| compound | symmetry | system | functional | 50% quantile of the κ_L-weighted phonon frequency distribution [1/cm] | 90% quantile of the κ_L-weighted phonon frequency distribution [1/cm] |
|---|---|---|---|---|---|
| strontium silver fluoride (SrAgF4) | I4/mcm, #140 | at 300 K | DFT (r2SCAN) | 40 | 151 |